{"formula": "(2×1)-reconstructed silicon (100) surface with one chlorine atom bonded to each dimer atom", "case": "recoil ejection of Si from the surface, kick along the outward normal to Si, 4 Si-Si bonds to the surface, 3.15 Å below the highest atom, 1.18 nm² cell at 0 K, one trajectory at 13.44 eV recoil", "xc": "r²SCAN molecular dynamics", "atomic-sphere magnetic moment of the Si at t = 59.55 fs [μ_B]": 0.00, "atomic-sphere magnetic moment of the Si at t = 75.25 fs [μ_B]": 0.29, "atomic-sphere magnetic moment of the Si at t = 93.17 fs [μ_B]": 0.32, "atomic-sphere magnetic moment of the Si at t = 114.98 fs [μ_B]": 0.48, "atomic-sphere magnetic moment of the Si at t = 142.18 fs [μ_B]": 0.54, "atomic-sphere magnetic moment of the Si at t = 170.3 fs [μ_B]": 0.52}